{"compound": "(NS2Cl4)2(SO4)", "space_group": "C2", "method": "r2SCAN+D4", "enthalpy of formation [eV atom⁻¹]": -0.33}
{"compound": "BOF (boron oxyfluoride)", "space_group": "#19", "method": "r2SCAN+rVV10", "enthalpy of formation [eV atom⁻¹]": -2.76, "observed": "B3O3F3 (phase not stated): formation enthalpy -2454 kJ/mol (298.15 K, solution calorimetry)"}
{"compound": "Rb2CuMoCl6", "space_group": "#187", "method": "r2SCAN+rVV10", "enthalpy of formation [eV atom⁻¹]": -1.57}
{"compound": "Cs2RhH5", "space_group": "#42", "method": "r2SCAN meta-GGA", "enthalpy of formation [eV atom⁻¹]": -0.24}